Computed values

Q: What does LAK give for TiZr3Pd2 (P4mm, No. 99)?
A: The calculated VBM–CBM gap is 0.00 eV.

Task: estimate the r²SCAN result for KAlSe2 (C2/c, No. 15).
Answer: volume 30.1 Å³/atom

Q: What does HSE06 give for the (110) surface of V2MoAu (P4/mmm) (8.8 Å film)?
A: The calculated VBM–CBM gap is 0.00 eV.

Task: estimate the AM05 result for the HgIn4As4Se(11-20) surface (R3m, No. 160) (4.3 Å film).
Answer: electron affinity (EA) 3.36 eV